Computed values

With rev-vdW-DF2, we obtain for lanthanum tantalum oxide (LaTa3O9) (C2/m, No. 12) (+1% strain applied along the [010] axis) (remark: doubtful) an effective mass of electrons of 0.47 mₑ.
With PBE, we obtain for wurtzite AlAs (P63mc) (+3% biaxial strain in the (0001) plane, other dimensions held) (remark: doubtful) an average electronic part of the relative permittivity of 9.934 and a n∞ (orientational average) of 3.152. In the lab, unstrained AlAs (phase not stated) shows an electronic permittivity of 8.16 (printed as refractive index squared). In the lab, unstrained AlAs (zincblende, F-43m) shows a refractive index of 3.1 (300 K).
With PW91, we obtain for barium zirconium silver antimonide (BaZrAg2Sb4) (P4mm, No. 99) a calculated E_gap of 0.0 eV.
Calculations on chromium molybdenum oxide (CrMo3O12) (Pm, No. 6) (+0.5% strain applied along the [010] axis) with rVV10 yield a lattice parameter a of 3.988 Å, a unit-cell parameter b of 3.667 Å, a cell length c of 13.86 Å, a crystal density of 4.358 g/cc, a ⟨dNN⟩ of 1.748 Å and a shortest O nearest-neighbour distance of 1.579 Å.